{"formula": "monoclinic hafnia", "sg": "P2₁/c", "case": "Hf-site Nb (NbHf), charge 0, spin 1/2, about C1 symmetry, nucleus: Hf with 7 O at 2.03 to 2.26 Å, 3.28 Å from the atom with the most spin", "xc": "PBEsol on HSE06 geometries", "remark": "hardly checked against measurements for such a metal; the isotropic part lacks core polarization", "¹⁷⁷Hf Fermi contact hyperfine interaction [MHz]": 7.48, "dipolar ¹⁷⁷Hf hyperfine coupling constant T (A∥ = a_iso + 2T) [MHz]": 0.32}